Calculated properties

Task: estimate the r²SCAN+rVV10 result for CoSn-type TlPt.
Answer: incompressibility 123 GPa

Q: What does r²SCAN+U give for CoCu2O4 in No. 227?
A: The incompressibility is 184 GPa.

Task: estimate the r²SCAN+rVV10 result for Zr2CBi2 in No. 166.
Answer: incompressibility 59 GPa

Q: What does r2SCAN give for GaTi5Sb2 in No. 140?
A: The incompressibility is 128 GPa.

Q: What does r2SCAN give for rock-salt gadolinium monoxide?
A: The incompressibility is 152 GPa.

Q: What does r2SCAN give for Mg2AgF5 in No. 63?
A: The incompressibility is 77 GPa.

Task: estimate the r2SCAN result for rutile SnO2 in P42/mnm.
Answer: incompressibility 207 GPa
Experimentally, it has a bulk modulus of 212.3 GPa (cassiterite (rutile structure), 298 K, adiabatic).

Q: What does r²SCAN+rVV10 give for Sr2OF2 in No. 132?
A: The incompressibility is 40 GPa.

Q: What does r²SCAN+U give for CoPbLiO4 in No. 74?
A: The incompressibility is 104 GPa.

Task: estimate the r²SCAN+U result for W8HfLu7O32 in No. 1.
Answer: incompressibility 176 GPa

Task: estimate the r2SCAN result for Hf3CaN4 in No. 65.
Answer: incompressibility 235 GPa

Q: What does r2SCAN give for NiMo17N36 in R3m?
A: The incompressibility is 336 GPa.